hydroxylated α-cristobalite SiO₂(101) (single silanols, 4.9 OH/nm²), reaction O-SiH2(NEt2)* + N2H4 → O-SiH2(NHNH2)* + HNEt2 (co-reactant's ligand exchange; following O-H* + SiH2(NEt2)2 → O-SiH2(NEt2)* + HNEt2; the grafted Si is bonded to one O of the surface), periodic cell with a 1.63 nm² cross section | HSE06-D3(BJ)//r²SCAN+rVV10 with a ωB97M-V cluster correction (remark: r2SCAN+rVV10 missed its lab check on barriers; a higher saddle may lie on the way; the by-product is still bonded) | ΔE‡_rev (adsorbed products → TS): 0.10 eV
regular Hf-O bond near the interface of HfO2/nitrided SiO2 on Si(001), 1.1 Å into the amorphous SiO2 from interface 2, the first interface of SiO2 with HfO2, total charge 0, reaction: Hf-O + HF → Hf-F + H-O | RPBE (remark: one path at one site in one model; may include a change elsewhere in the stack; the end is hardly a minimum; no saddle lies above both ends; not checked against measurements) | ETS − EFS: 0.00 eV